Compound & System & Theory & Remark & Br-for-Si substitutional energy with μ(Br) = E(HBr, gas) − ½E(H$_2$, gas) and μ(Si) = E(solid Si) per atom [eV] & Segregation energy ΔE$_{seg}$ referenced to a like site 5.4 Å beneath the surface (negative values favour this site) [eV] \\
\hline
Br in place of one Si atom in the top plane of the Si-terminated C49-TiSi2(021) surface & axes a < c < b, Br relaxes off the site & RPBE on rescaled rev-vdW-DF2 geometries & the same calculation in rev-vdW-DF2 missed its lab check on pure metals; the real surface would probably be partly covered by its own adatoms & -1.24 & -4.69 \\